Formula, Space group, Theory, Remark, E_f [eV per atom], measured
antiperovskite Sr3SnO, -, DFT-PBEsol, -, -1.6, -
KLiCu2Br4, I222, DFT-PBEsol, -, -1.0, -
Pd13Ni2 intermetallic, "P-1, #2", MACE-MPA-0 (machine-learned potential), -, 0.0, -
Ti8V4PdAu3 intermetallic, "Cm, #8", PET-OMAD-S (machine-learned potential), -, -0.3, -
Ba3 Ca1 Se2 Te2, "Cmmm, #65", DFT-r2SCAN, -, -2.1, -
calcium manganese bromide (Ca2MnBr6), "C2/m, #12", DFT-HSE06, doubtful: it includes the strain energy of another functional's geometry, -2.0, -
Ba8Pt3Pd2 intermetallic, "C2/m, #12", r²SCAN+rVV10+SOC, doubtful: it includes the strain energy of another functional's geometry, -0.6, -
Ge3 P4 Ru1 Sn1, "P1, #1", PET-OMat-S (machine-learned potential), -, -0.2, -
Co1 Fe1 I1 P1, "Pmm2, #25", r²SCAN+rVV10, -, 0.1, -
B1 C3 Sc4 Ta2, "P1, #1", PET-OMat-S (machine-learned potential), -, -0.5, -
zinc nitride (ZnN6), "C2, #5", optB88-vdW, doubtful: it includes the strain energy of another functional's geometry, 0.3, ZnN6 (phase not stated): formation enthalpy 52 kcal/mol (298.15 K)
Y6Ir3Co2NiZn3, Imm2, PET-OMat-S (machine-learned potential), -, -0.6, -
TiTaFeCo intermetallic, "F-43m, #216", DFT-PBEsol, -, -0.3, -
BaCu2O2, I41/amd, r²SCAN+rVV10, doubtful: it includes the strain energy of another functional's geometry, -1.5, -
gold mercury oxide (Au2HgO4), "I4_1/a, #88", optB88-vdW, doubtful: it includes the strain energy of another functional's geometry, -0.4, -
Al1 N1 O1 Zn1, "Pca2_1, #29", DFT (LDA), doubtful: it includes the strain energy of another functional's geometry, -1.8, -
C2 Hf4 N5 Ti3, "R3m, #160", PET-OMat-S (machine-learned potential), -, -1.6, -
CoAg3Ti2Al2, C222, MACE-MPA-0 (machine-learned potential), -, 0.0, -
Cd1 Hg4 S2 Se4 Zn1, "Cm, #8", DFT (LDA), doubtful: it includes the strain energy of another functional's geometry, -0.4, -
cesium iron gallium fluoride (CsFeGaF6), "P312, #149", DFT-r2SCAN, -, -2.8, -
Co2 Ge1 Si1, "Cm, #8", DFT (LDA), doubtful: it includes the strain energy of another functional's geometry, -0.5, -
barium tungsten oxide (Ba3W2O9), "R-3c, #167", GAM, doubtful: it includes the strain energy of another functional's geometry, -2.3, -
Ti2WAl, P4/mmm, rMS-RPBEl, doubtful: it includes the strain energy of another functional's geometry, -0.3, -
La2 O4 S1 Sc2 Se1, "Amm2, #38", SevenNet-0 (machine-learned potential), -, -3.0, -
Mn8Ga3Ge, Amm2, optPBE-vdW, doubtful: it includes the strain energy of another functional's geometry, 0.1, -
Ca6 Hf1 S2 Se6, "I4/mmm, #139", DFT-HSE06, -, -2.1, -
Hf3Zr3CoAl2 intermetallic, "P-62m, #189", WC, doubtful: it includes the strain energy of another functional's geometry, -0.3, -
Ba4Ru3O10, Cmce, DFT-PBEsol, doubtful, -2.0, -
Cd1 Cu2 S2 Se2 Si1, "Fmm2, #42", DFT-r2SCAN, -, -0.6, -
zirconium chromium phosphide (ZrCr6P4), "P-6m2, #187", DFT-r2SCAN, -, -0.4, -
Ru3PtCu2Al2 intermetallic, "Fmmm, #69", BEEF-vdW, -, -0.3, -
Fe4As4Sb3P, Cm, DFT-r2SCAN, -, 0.0, -